formula; method; remark; result
BaZnOS(110) (Cmcm)/InSe(0001) (R3m), fit 2; r2SCAN+rVV10; -; "work of separation 0.396 J/m²; shortest distance across 2.61 Å; interface dipole 0.371 eV"
TaC(100) (Fm-3m)/BiOCl(001) (P4/nmm); r2SCAN+rVV10; this method failed a lab check: work of separation; work of separation 0.468 J/m²
AlGaN2(010) (Pmc2_1) [wurtzite (10-10)]/BaBiO3(001) (C2/m); r2SCAN+rVV10; -; "work of separation 1.16 J/m²; shortest distance across 1.94 Å; interface dipole 2.27 eV"
I41/amd NbBO4(110) on R-3c Al2O3(01-12); r2SCAN+rVV10; -; "work of separation 0.768 J/m²; shortest distance across 1.82 Å; interface dipole 1.25 eV"